Simulation summary

r²SCAN+rVV10 predicts that a surface Mo atom (bonded to 10 Mo, and to N of the adsorbate; 0.1 Å above the adsorbate-free surface's top heavy atom) beside intact adsorbed pyridine on clean Mo(110) (adsorbate coverage of 0.89 per nm²) has a minimum Mo–Mo bond length of 2.72 Å, a longest Mo-Mo bond distance of 3.15 Å and a d(Mo–N_ads) of 2.08 Å.